{"compound": "Co-Ni-Cu-Al compound CoNiCuAl3", "space_group": "P4mm", "system": "(110) surface plane, d_slab = 6.1 Å", "method": "SOGGA", "total magnetic moment per atom [Bohr magnetons per atom]": 0.06}
{"compound": "LiScI4 (lithium scandium iodide)", "space_group": "C2/m", "system": "two-dimensional structure, thickness of 4 layers", "method": "rVV10", "remark": "doubtful", "conduction-band effective mass [mₑ]": 0.81}
{"compound": "Ti4Fe3Rh", "space_group": "P4/mmm", "method": "PBEsol+DMFT", "largest local d moment surviving at long times in the paramagnet [μB]": 0.370, "largest instantaneous d-shell magnetic moment [μB]": 1.724, "effective mass enhancement": 1.440}
{"compound": "GaAl3As4 (gallium aluminum arsenide)", "space_group": "R3m", "system": "V_Al⁰ defect (site 2 of 6), supercell size: 48 atoms, reference: pure elements", "method": "HSE06 hybrid DFT", "remark": "doubtful: it includes the strain energy of another functional's geometry", "ΔEf [eV]": 5.04}
{"compound": "K2RuBr6 (potassium ruthenium bromide)", "space_group": "C2/m", "method": "r2SCAN meta-GGA", "maximum local spin moment [μB]": 1.516}
{"compound": "RbCdInCl6 (rubidium cadmium indium chloride)", "space_group": "P312", "system": "H_i⁰ defect, 27-site supercell", "method": "DFT (PBEsol)", "net spin magnetic moment per cell [μB]": 1, "maximum local spin moment [μB]": 0.318}
{"compound": "In4NP3", "space_group": "Amm2", "system": "neutral N vacancy, 32-atom cell, from the pure elements", "method": "HSE06 hybrid DFT", "remark": "doubtful: it includes the strain energy of another functional's geometry", "ΔEf [eV]": 0.53}
{"compound": "KLi2AsBr6", "space_group": "R-3", "system": "(11-20) surface, 13.4 Å film", "method": "HSE06 hybrid DFT", "ionisation energy [eV]": 7.31}
{"compound": "ClCsF2(001)", "space_group": "Pnnm", "system": "d_slab = 9.7 Å", "method": "r2SCAN+D3(BJ)-ATM", "computed VBM–CBM gap [eV]": 4.05}
{"compound": "Li3Si", "space_group": "Immm", "method": "DFT (PBEsol)", "mean density of states in a window of roughly ±0.4 eV centred on EF [states/eV per atom]": 0.333}
{"compound": "Ca2GeSiZn2(11-20)", "space_group": "P-6m2", "system": "d_slab = 8.4 Å", "method": "r2SCAN+D3(BJ)", "E_surf [J/m2]": 1.37}
{"compound": "HfNb2Cr2N5", "space_group": "R3m", "system": "Mo substituting for Cr (site 1 of 2), 1 in 8", "method": "HSEsol", "maximum local spin moment [μB]": 2.527}
{"compound": "Zr-Ti-Zn compound Zr4TiZn", "space_group": "P4/mmm", "system": "(101) surface plane, d_slab = 6.0 Å", "method": "DFT (PBEsol)", "mean density of states in a window of roughly ±0.2 eV centred on EF [states/eV per atom]": 1.360}
{"compound": "Ti-Co-Ga compound Ti2CoGa", "space_group": "P4/mmm", "system": "Pd_Co defect, site fraction 1/8", "method": "r2SCAN meta-GGA", "substitutional energy [eV]": -0.38}
{"compound": "Sc-Rh-Cu compound ScRhCu4", "space_group": "F-43m", "system": "Rh_Cu⁰ defect, supercell size: 24 atoms, reference: pure elements", "method": "DFT (PBEsol)", "ΔEf [eV]": -0.10}
{"compound": "Cs5AuAs2 (cesium gold arsenide)", "space_group": "R-3m", "system": "(11-20) surface plane, d_slab = 12.3 Å", "method": "HSE06 hybrid DFT", "computed VBM–CBM gap [eV]": 0.58}